Calculated properties

| Formula | Space group | System | Theory | Softest optical mode frequency at q = 0 (negative if unstable) [cm^-1] |
|---|---|---|---|---|
| Ca3NbSn2O9 | P-3m1 | - | MACE-MPA-0 (machine-learned potential) | -188.9 |
| Mg2GeO4 | Fd-3m | uniaxial ε_[001] = +3%, ε_⊥ = 0 | rigid-ion Morse (force field) | 183.5 |
| CaAg2Te2 | P-3m1 | - | AM05 | 49.40 |
| RbInSe | Cmcm | +2% uniaxial strain along [010], other dimensions held | MACE-MPA-0 (machine-learned potential) | 38.82 |